Relaxed structures from a DFT study of Ga on Al's site near the interface of Al2O3 on GaN(0001)

They can include metastable forms and reference structures, such as a clean host or a free molecule. Learned potentials proposed many of the starting structures, and made any amorphous part.

A periodic cell (Al103Ga151H8N150O158, charge -2), relaxed in HSE06:
570
Lattice="11.037 11.47 0 -11.92 11.47 0 -0.3313 -0.3754 23.6772" pbc="T T T"
N -0.504 4.79 0.047
N -3.597 5.508 0.043
N 3.018 12.391 0.024
N 5.179 14.732 0.028
N 0.344 21.547 0.037
N 2.539 3.97 0.08
N -4.483 8.556 0.126
N 3.907 9.36 0.145
N 0.833 10.141 0.132
N -3.151 13.909 0.121
N 8.31 13.926 0.123
N 2.094 15.505 0.11
N -0.953 16.253 0.147
N -4.04 16.947 0.073
N 0.338 1.675 0.191
N 4.763 6.238 0.187
N 1.704 7.062 0.234
N -1.379 7.844 0.21
N 6.969 8.536 0.174
N -7.563 9.356 0.182
N -2.274 10.882 0.245
N -5.362 11.628 0.219
N -0.078 13.176 0.22
N 4.318 17.75 0.193
N 9.144 10.874 0.291
N 6.104 11.645 0.251
N 1.245 18.54 0.274
N -1.876 19.292 0.318
Ga -0.987 3.029 0.736
Ga -1.86 6.016 0.739
Ga -8.934 10.611 0.731
Ga -6.756 12.927 0.668
Ga 4.747 12.975 0.701
Ga -9.762 13.642 0.702
Ga 1.744 13.687 0.721
Ga -4.55 15.186 0.679
Ga 6.941 15.22 0.683
Ga 1.23 5.237 0.753
Ga -4.9 6.757 0.761
Ga 3.5 7.573 0.794
Ga 0.374 8.367 0.815
Ga -2.748 9.07 0.831
Ga -5.791 9.814 0.803
Ga 5.663 9.82 0.803
Ga 2.605 10.649 0.765
Ga -0.492 11.367 0.833
Ga -3.594 12.174 0.823
Ga -1.426 14.479 0.783
Ga -7.606 15.92 0.751
Ga 3.888 15.951 0.768
Ga 0.79 16.723 0.823
Ga -2.334 17.465 0.822
Ga -5.358 18.204 0.782
Ga 3.045 19.047 0.828
Ga -0.104 19.826 0.844
Ga -0.966 22.801 0.789
Ga 8.68 9.076 0.9
Ga 7.866 12.204 0.857
N 2.112 2.195 2.675
N -0.968 2.98 2.705
N 4.308 4.481 2.717
N 1.235 5.263 2.715
N -1.848 6.025 2.713
N -4.937 6.793 2.724
N 3.447 7.565 2.745
N -5.824 9.853 2.745
N -8.94 10.62 2.703
N 2.567 10.632 2.729
N 10.951 11.376 2.74
N -6.735 12.905 2.661
N 4.761 12.923 2.693
N 1.683 13.685 2.696
N -1.412 14.448 2.734
N -4.523 15.192 2.68
N 6.971 15.208 2.688
N 3.876 15.971 2.733
N -5.387 18.252 2.746
N 0.367 8.336 2.756
N -2.737 9.091 2.767
N 8.722 9.092 2.826
N 5.652 9.856 2.757
N -0.517 11.389 2.764
N -3.623 12.154 2.757
N 7.853 12.167 2.789
N 0.789 16.743 2.764
N -2.307 17.486 2.772
N 2.998 19.038 2.765
N -0.089 19.805 2.781
Ga 2.545 3.975 3.349
Ga -3.615 5.51 3.341
Ga -5.406 11.652 3.349
Ga -8.49 12.403 3.339
Ga -6.282 14.68 3.331
Ga 5.215 14.698 3.342
Ga 0.35 1.701 3.353
Ga -0.528 4.756 3.363
Ga 4.761 6.268 3.354
Ga 1.682 7.041 3.372
Ga -1.406 7.804 3.364
Ga -4.505 8.573 3.377
Ga 6.951 8.568 3.409
Ga -7.605 9.363 3.363
Ga 3.882 9.353 3.375
Ga 0.813 10.116 3.39
Ga -2.293 10.879 3.382
Ga 9.179 10.887 3.406
Ga 6.074 11.653 3.373
Ga 3.007 12.418 3.354
Ga -0.077 13.181 3.368
Ga -3.191 13.949 3.358
Ga 8.298 13.961 3.37
Ga 2.118 15.46 3.371
Ga -0.975 16.226 3.396
Ga -4.081 16.964 3.366
Ga 4.334 17.754 3.357
Ga 1.234 18.524 3.402
Ga -1.863 19.276 3.4
Ga 0.352 21.588 3.403
N 0.342 1.696 5.318
N 2.533 3.983 5.314
N -0.537 4.75 5.325
N -3.624 5.522 5.3
N 4.752 6.285 5.313
N 1.665 7.04 5.326
N -1.415 7.808 5.318
N -4.51 8.593 5.322
N -7.617 9.365 5.316
N 3.87 9.353 5.329
N 0.79 10.109 5.335
N -2.297 10.883 5.328
N -5.407 11.657 5.3
N 6.077 11.651 5.328
N -8.505 12.411 5.302
N 2.988 12.413 5.314
N -0.092 13.176 5.322
N -3.186 13.945 5.314
N 8.301 13.942 5.335
N -6.286 14.695 5.294
N 5.206 14.702 5.306
N 2.102 15.466 5.329
N -0.979 16.229 5.346
N -4.079 16.987 5.32
N 4.32 17.77 5.313
N 1.22 18.522 5.349
N 0.336 21.583 5.35
N 6.958 8.588 5.358
N 9.179 10.886 5.359
N -1.863 19.283 5.351
Ga 4.302 4.498 5.932
Ga -4.941 6.802 5.936
Ga -8.046 7.576 5.949
Ga -2.733 9.091 5.949
Ga -5.844 9.872 5.938
Ga -3.635 12.156 5.937
Ga -6.742 12.919 5.943
Ga -4.525 15.207 5.949
Ga 3.879 15.98 5.929
Ga -0.094 -0.076 6
Ga 2.096 2.207 5.979
Ga -0.969 2.97 5.984
Ga -4.067 3.747 5.953
Ga 1.22 5.261 5.981
Ga -1.864 6.024 5.956
Ga 6.519 6.794 5.957
Ga 3.428 7.564 5.951
Ga 0.345 8.32 5.966
Ga 8.736 9.095 5.98
Ga 5.63 9.873 5.975
Ga -8.94 10.636 5.973
Ga 2.55 10.63 5.969
Ga -0.529 11.39 5.967
Ga 7.841 12.156 5.977
Ga 4.751 12.923 5.956
Ga 1.668 13.681 5.97
Ga -1.421 14.443 5.966
Ga 0.782 16.739 5.99
Ga -2.318 17.498 5.968
Ga -0.102 19.798 5.992
N 2.079 2.213 7.945
N -4.071 3.749 7.906
N 4.289 4.51 7.881
N 1.203 5.265 7.949
N -1.876 6.019 7.905
N -4.939 6.822 7.879
N 6.521 6.814 7.905
N -8.06 7.586 7.898
N 3.416 7.572 7.9
N 0.337 8.316 7.916
N -2.726 9.095 7.893
N 8.747 9.096 7.931
N -5.856 9.887 7.882
N 5.617 9.889 7.927
N -8.961 10.642 7.922
N 2.534 10.633 7.917
N -0.524 11.389 7.917
N 7.831 12.145 7.938
N -3.638 12.155 7.883
N -6.764 12.925 7.891
N 4.732 12.928 7.905
N 1.656 13.685 7.925
N -1.423 14.443 7.919
N -4.53 15.213 7.899
N 3.872 15.994 7.874
N -2.329 17.499 7.916
N -0.106 19.79 7.944
N -0.088 -0.086 7.96
N -0.965 2.959 7.95
N 0.767 16.741 7.959
Ga -2.747 2.463 8.548
Ga -6.709 6.318 8.483
Ga 4.746 6.296 8.504
Ga -4.51 8.625 8.498
Ga 6.96 8.618 8.525
Ga -7.624 9.381 8.529
Ga -2.3 10.888 8.529
Ga -5.414 11.677 8.524
Ga -3.199 13.932 8.527
Ga -6.308 14.707 8.512
Ga 5.188 14.712 8.511
Ga 2.127 15.465 8.537
Ga 2.542 3.993 8.573
Ga -0.577 4.758 8.597
Ga -3.641 5.54 8.559
Ga 1.662 7.057 8.569
Ga -1.426 7.792 8.559
Ga 3.848 9.355 8.555
Ga -10.7 10.091 8.617
Ga 0.782 10.09 8.576
Ga 9.18 10.884 8.586
Ga 6.049 11.678 8.593
Ga -8.518 12.415 8.593
Ga 2.976 12.408 8.573
Ga -0.107 13.166 8.577
Ga -1.027 16.232 8.572
Ga -4.093 16.998 8.557
Ga 1.229 18.536 8.576
Ga -1.869 19.264 8.585
Ga 0.338 1.677 8.653
N -6.699 6.348 10.401
N 4.754 6.308 10.431
N -4.507 8.685 10.425
N -6.32 14.722 10.444
N 5.174 14.732 10.44
N -2.75 2.466 10.484
N 2.554 4.004 10.539
N -3.681 5.547 10.518
N 1.673 7.046 10.533
N -1.44 7.762 10.499
N 6.962 8.665 10.456
N -7.642 9.406 10.464
N 3.825 9.356 10.5
N 0.783 10.046 10.526
N -2.284 10.905 10.463
N 9.193 10.885 10.532
N -5.43 11.726 10.457
N 2.941 12.407 10.525
N -0.118 13.164 10.547
N -3.198 13.942 10.462
N 2.156 15.469 10.497
N -1.059 16.237 10.542
N -4.124 16.998 10.517
N -1.87 19.229 10.533
N -0.611 4.756 10.571
N -10.694 10.023 10.577
N 5.999 11.724 10.564
N -8.55 12.422 10.551
N 1.249 18.509 10.56
N 0.329 1.638 10.659
Ga -4.098 3.735 11.049
Ga -2.719 9.128 11.05
Ga -5.857 9.945 11.047
Ga 0.768 16.695 11.005
Ga 4.342 4.549 11.105
Ga 1.195 5.268 11.093
Ga -4.971 6.897 11.09
Ga 6.489 6.859 11.059
Ga -7.993 7.617 11.07
Ga 3.45 7.562 11.124
Ga 8.748 9.105 11.094
Ga 5.598 9.904 11.096
Ga -3.647 12.152 11.145
Ga -6.77 12.965 11.141
Ga 1.655 13.699 11.148
Ga -1.468 14.427 11.126
Ga -4.556 15.187 11.061
Ga 3.934 16.058 11.063
Ga -1.015 2.946 11.172
Ga 0.31 8.258 11.208
Ga -8.962 10.631 11.215
Ga 2.512 10.62 11.19
Ga -0.529 11.343 11.164
Ga 7.821 12.153 11.174
Ga 4.648 13.029 11.214
Ga -0.121 19.71 11.25
Ga 2.095 2.244 11.259
Ga -1.956 6.036 11.286
Ga -12.011 11.262 11.31
Ga -2.406 17.5 11.273
H -3.592 12.106 12.684
H 7.889 12.116 12.711
O 6.537 7.325 12.828
O -4.875 7.467 12.835
O -6.161 10.099 12.85
O 0.628 16.463 12.832
O 1.045 5.228 12.924
O 3.784 7.365 12.936
O -7.578 7.586 12.859
O -2.4 9.028 12.879
O 5.264 9.859 12.908
O -4.638 14.811 12.877
O 6.843 14.83 12.868
O 4.374 16.348 12.886
O -2.9 20.393 12.917
O -0.284 10.976 12.958
O -7.021 13.182 12.96
O 4.182 13.601 12.969
O 1.366 13.862 12.986
O -7.243 16.112 12.968
O 1.828 2.597 13.097
O -1.104 3.049 13.094
O -2.462 6.137 13.12
O 0.167 7.987 13.071
O -8.973 10.865 13.092
O 2.562 10.882 13.062
O -1.542 14.495 13.06
O -2.917 17.59 13.131
O -0.257 19.283 13.135
O -0.729 22.117 13.092
Al -3.297 7.722 13.68
Al -3.841 19.113 13.666
Al 0.46 3.751 13.848
Al 5.22 8.239 13.83
Al -6.182 8.501 13.804
Al -6.363 14.655 13.775
Al 5.165 14.876 13.756
Al 0.09 14.99 13.771
Al -2.783 2.878 13.882
Al -0.87 9.481 13.857
Al -7.323 11.078 13.897
Al -3.211 14.388 13.878
Al 3.612 17.62 13.883
Al 0.386 17.829 13.919
Al 3.935 5.934 14.012
Al 4.109 10.727 13.978
Al -1.402 20.62 14.074
Al 0.788 6.589 14.16
Al 1.115 11.372 14.227
Al -10.39 11.046 14.331
Al 2.543 13.923 14.361
O 8.164 12.766 14.726
Al -9.23 13.862 14.656
O 1.996 17.699 14.694
O -3.276 12.839 14.767
O -0.326 5.201 14.89
Al -2.222 5.719 14.944
O 6.899 8.569 14.853
O -4.536 8.684 14.854
O -7.238 9.543 14.932
O 5.025 11.876 14.944
O -0.739 16.759 14.859
Al -2.582 17.209 14.906
O 2.421 5.996 14.963
O 5.091 6.755 15.04
O 4.124 9.273 15.005
O 0.601 9.867 14.99
O 3.705 15.193 14.967
O -6.439 6.964 15.056
O -2.102 7.558 15.133
O -2.042 10.327 15.122
O -6.382 11.974 15.094
O -0.072 12.442 15.105
O -7.835 14.93 15.067
O -2.332 19.083 15.097
O 0.364 0.71 15.163
O -2.576 3.993 15.173
O 9.358 10.189 15.189
O -8.902 12.197 15.241
O 2.56 12.304 15.177
O -5.28 14.448 15.247
O 6.171 14.405 15.218
O -2.962 15.506 15.172
O 0.187 20.995 15.236
Al 9.635 11.902 15.341
O 1.028 14.68 15.282
O 1.218 3.112 15.443
Al -1.776 12.047 15.386
Al 6.511 12.594 15.564
Al -4.878 12.652 15.635
O -4.073 5.89 15.706
O -4.383 17.417 15.711
Al -3.454 9.631 15.922
Al 7.871 9.616 15.928
Ga 0.642 8.344 16.017
Al 6.437 7.286 16.145
Al -5 7.359 16.114
Al -4.069 4.176 16.314
Al -4.457 15.693 16.295
Al 2.052 18.031 16.43
O 7.172 11.066 16.531
Al 3.981 12.282 16.467
Al -7.385 9.211 16.612
O -4.153 11.103 16.562
Al -7.413 12.304 16.555
Al 0.254 13.566 16.602
Al -0.544 16.686 16.648
Al 0.508 1.834 16.66
Al -0.266 4.865 16.66
Al 2.274 6.325 16.727
Al 3.889 9.054 16.714
Al 3.861 15.465 16.705
O -8.831 8.257 16.79
O -1.553 13.014 16.848
Al -7.561 15.357 16.789
O 0.33 18.204 16.777
O -1.251 1.268 16.856
O -1.815 5.714 16.898
Al 0.463 20.334 16.876
O -2.156 17.342 17.015
Al -2.392 19.103 16.995
Al -2.022 7.495 17.092
O 2.462 8.07 17.079
O -3.606 8.302 17.122
O 7.89 8.27 17.092
O -0.836 8.821 17.236
O 5.621 12.851 17.16
O 3.357 13.87 17.247
O -6.177 8.081 17.345
O -5.726 12.904 17.264
O 5.241 7.987 17.364
O 3.87 10.71 17.4
O -8.099 13.775 17.39
O -5.974 15.938 17.4
O 5.435 15.953 17.384
O 2.751 16.733 17.384
O -0.209 3.35 17.547
O 3.293 5.116 17.528
O 0.731 5.974 17.492
O -7.461 10.753 17.501
O -0.289 15.169 17.472
O -1.243 20.344 17.47
O -3.029 3.72 17.784
O -3.387 15.31 17.773
Al -1.949 2.36 18.038
Al -4.735 11.792 18.089
Al 6.586 11.779 18.074
O -10.532 12.737 18.105
Al -2.4 13.92 18.051
O 1.086 12.99 18.156
O -9.983 9.749 18.453
Al -2.444 5.23 18.725
Al -2.835 16.839 18.729
O -3.392 12.621 18.782
O 7.963 12.572 18.759
O -1.865 6.977 18.918
Al -1.013 9.417 18.881
Al 2.883 13.869 18.946
Al 5.082 7.604 19.097
Al -6.404 7.693 19.052
O 1.982 10.087 19.054
Al -8.505 13.758 19.114
O -2.258 18.691 19.099
O 5.752 10.737 19.223
O -0.512 11.088 19.214
Al -10.457 11.347 19.179
Al -5.978 16.068 19.222
Al 5.43 16.103 19.188
Al -1.735 20.689 19.175
O -2.65 10.097 19.306
Al 3.784 10.566 19.334
O -5.491 10.713 19.253
Al 1.178 11.605 19.316
Al -0.082 14.958 19.34
Al 0.299 3.294 19.4
O 2.147 3.561 19.398
Al 2.97 5.234 19.437
O -6.835 6.026 19.403
O 8.594 10.07 19.42
Al -7.333 10.623 19.379
O 1.732 15.21 19.387
Al 2.486 16.843 19.386
O 1.198 18.124 19.435
O -1.138 22.391 19.387
O -0.985 2.069 19.544
O -0.812 4.771 19.543
O 4.716 5.931 19.499
Al -0.11 6.535 19.533
O -7.734 8.805 19.469
O -1.338 13.709 19.473
O -1.19 16.438 19.461
O 1.813 6.563 19.645
Al 1.938 8.398 19.647
O 3.797 8.661 19.616
O -8.521 12.01 19.605
O -3.976 5.132 19.727
O 0.129 8.344 19.66
Al 9.329 11.873 19.69
Al -1.976 11.972 19.658
O 2.973 12.262 19.704
O -7.024 14.689 19.729
O 4.364 14.772 19.696
O -4.346 16.634 19.742
Al 1.486 19.915 19.667
Al -4.224 9.598 19.783
O -4.956 8.056 19.921
Al 6.984 9.702 19.897
Al -0.655 18.134 19.876
O 6.504 8.057 19.966
O -0.349 19.948 20.146
O -10.334 11.138 21.125
O 0.547 3.489 21.326
O 3.123 5.003 21.344
O -7.459 10.606 21.341
O 3.866 10.626 21.333
O 1.069 11.412 21.296
O 0.12 15.101 21.319
O 2.593 16.681 21.329
O -0.609 6.306 21.436
O -2.511 12.088 21.394
O 8.811 12.057 21.433
O -5.149 13.504 21.392
O 6.276 13.572 21.387
O -9.432 8.631 21.487
O 1.899 8.683 21.506
O -8.481 13.689 21.527
O -2.525 3.838 21.591
Al -3.865 5.117 21.649
O -4.073 9.688 21.564
Al -6.631 14.379 21.607
Al 4.801 14.443 21.584
O -2.93 15.298 21.61
O -6.063 16.192 21.593
O 5.358 16.262 21.58
O -1.146 17.764 21.602
O -3.384 6.903 21.704
O -1.251 9.284 21.697
O 7.156 9.751 21.672
Al -8.751 11.873 21.655
Al 2.747 12.014 21.709
O 3.011 13.844 21.671
Al -4.29 16.574 21.685
Al -0.847 4.52 21.762
O -6.604 7.646 21.751
O 4.825 7.594 21.806
O -3.911 18.363 21.766
O -1.942 20.702 21.766
Al 0.015 21.033 21.761
Al 2.243 3.559 21.862
Al -4.78 8.047 21.857
Al 6.61 8.039 21.902
Al 3.606 8.968 21.914
Al 0.551 9.782 21.913
Al -3.527 13.57 21.91
Al 7.899 13.595 21.905
Al 1.812 15.165 21.887
Al -1.29 15.966 21.938
Al 4.513 5.844 21.992
Al -1.726 7.509 22.029
Al -7.796 8.983 21.995
Al 4.048 17.387 22.01
Al -2.587 10.447 22.095
Al 8.704 10.44 22.146
Al -2.31 18.974 22.169
H -0.008 1.288 22.848
H 1.348 6.731 22.892
H -5.669 11.236 22.876
H 5.801 11.248 22.908
H -0.409 12.764 22.878
H 0.914 18.188 22.934
N -8.825 11.96 23.647
N -6.649 14.309 23.667
